Computed values

Q: What does HSE06 give for CdK<sub>2</sub>Cs<sub>2</sub>P<sub>2</sub>(11-20) surface (space group R-3m) (thickness t = 8.6 Å)?
A: The mean distance to the nearest neighbour is 2.960 Å, the distance between the film's outermost nuclei is 6.497 Å and the shortest distance between two atoms is 2.397 Å.

Q: What does PBEsol give for a neutral V vacancy (site 5 of 9) in V9S8 (space group P1) (34-atom cell, V-rich)?
A: The defect formation energy is 1.9 eV.

Q: What does r2SCAN give for MnSr<sub>2</sub>O<sub>3</sub>Cl(100) surface (space group P4/nmm) (thickness t = 3.9 Å)?
A: The ionization energy is 4.2 eV.

Q: What does PET-MAD-S 1.6 (machine-learned potential) give for ε-SnAg<sub>3</sub>(100) surface (thickness t = 4.8 Å)?
A: The surface energy is 0.7 J/m2.

Q: What does TPSS give for lead at a substitutional site (Pb<sub>Al</sub>) in Al (space group I4/mmm) (site fraction 1/36) (remark: doubtful: it includes the strain energy of another functional's geometry)?
A: The substitution energy is 1.6 eV.

Task: estimate the r2SCAN result for Fe<sub>2</sub>LaSi(11-20) surface (space group R-3m) (thickness t = 8.1 Å).
Answer: surface energy 1.5 J/m2

Q: What does LDA give for SnNiPd(100) surface (space group P2<sub>1</sub>/m) (thickness t = 7.7 Å)?
A: The work function is 4.7 eV.

Task: estimate the SevenNet-l3i5+D3(BJ) (machine-learned potential) result for a neutral vacancy on the cesium sublattice (V<sub>Cs</sub>) (site 1 of 3) in ordered Cs<sub>1.5</sub>Rb<sub>0.5</sub>Te (space group P-4m2) (24-atom cell, μ<sub>i</sub> = μ<sub>i</sub>(pure element)).
Answer: defect formation energy 2.0 eV

Task: estimate the PBEsol result for a (001) thin film of PtCo (~7 Å thick, outermost Pt replaced by Rh).
Answer: work function 5.1 eV

Task: estimate the r2SCAN result for NbCuK<sub>2</sub>Se<sub>4</sub>(010) surface (space group Fddd) (thickness t = 13.4 Å).
Answer: surface energy 0.2 J/m2

Task: estimate the PBEsol+DMFT result for V<sub>2</sub>HfSr<sub>3</sub>O<sub>9</sub> (space group P-3m1).
Answer: largest lasting moment of a d shell in the paramagnet 0.607 μB and largest instantaneous moment of a d shell 1.577 μB

Task: estimate the BEEF-vdW result for CuLa<sub>3</sub>O<sub>6</sub> (space group Cmc2<sub>1</sub>).
Answer: largest spin moment on one atom 0.782 μB

Task: estimate the HSE06 result for neutral germanium on the nickel site (Ge<sub>Ni</sub>) in NiHf<sub>4</sub>Ge (space group I422) (24-atom cell, μ<sub>i</sub> = μ<sub>i</sub>(pure element)) (remark: doubtful: it includes the strain energy of another functional's geometry).
Answer: defect formation energy -1.6 eV

Task: estimate the PBEsol result for substitutional gallium on the cadmium site (Ga<sub>Cd</sub>) in wurtzite-stannite CdCu<sub>2</sub>GeS<sub>4</sub> (space group Pmn2<sub>1</sub>) (site fraction 1/4).
Answer: calculated gap between filled and empty levels 0.000 eV

Task: estimate the HSE06 result for AlCuNi<sub>2</sub> (space group Pmmm).
Answer: calculated band gap 0.0 eV

Q: What does mBEEF give for GaAgPd<sub>2</sub>(110) surface (space group P4/mmm) (thickness t = 8.2 Å) (remark: doubtful)?
A: The density of states within about 0.2 eV of the Fermi level is 0.306 states/eV per atom.

Q: What does r2SCAN+rVV10 give for In<sub>2</sub>AuNi<sub>2</sub> (space group P4/mbm)?
A: The density of states within about 0.4 eV of the Fermi level is 0.483 states/eV per atom.

Task: estimate the PET-MAD-S 1.6 (machine-learned potential) result for Zn2WO4 (space group C2/c).
Answer: lowest optical phonon at the zone centre (negative if imaginary) 70.64 cm⁻¹

Q: What does BEEF-vdW give for a neutral Pd vacancy in SrPd3CuB (space group P6/mmm) (36-atom cell, from the pure elements) (remark: doubtful: it includes the strain energy of another functional's geometry)?
A: The defect formation energy is 2.0 eV.

Q: What does PBEsol give for the (110) surface of Cd3HgO4 (space group Pmn21) (9.6 Å film)?
A: The surface energy is 0.7 J/m2.

Task: estimate the PBEsol result for substitutional silicon on the arsenic site (Si<sub>As</sub>) (site 1 of 3) in Al<sub>6</sub>GaAs<sub>7</sub> (space group R3) (site fraction 1/28).
Answer: calculated widest gap near the Fermi level 1.208 eV and calculated gap between filled and empty levels 0.000 eV

Q: What does r2SCAN give for CuPb<sub>2</sub>O<sub>2</sub>F<sub>2</sub> (space group Fmmm)?
A: The lattice constant a is 5.616 Å, the lattice constant b is 5.623 Å, the lattice constant c is 13.38 Å, the density is 8.617 g/cm³, the mean distance to the nearest neighbour is 2.299 Å and the mean distance from Pb to its 8 nearest neighbours is 2.598 Å.

Q: What does r2SCAN give for Sc<sub>2</sub>N(11-20) surface (space group R-3m) (thickness t = 9.6 Å)?
A: The density of states within about 0.2 eV of the Fermi level is 0.961 states/eV per atom.

Q: What does BEEF-vdW give for substitutional germanium on the arsenic site (Ge<sub>As</sub>) (site 1 of 2) in ordered LaAs<sub>0.8</sub>Sb<sub>0.2</sub> (space group Immm) (site fraction 1/12)?
A: The substitution energy is 2.1 eV.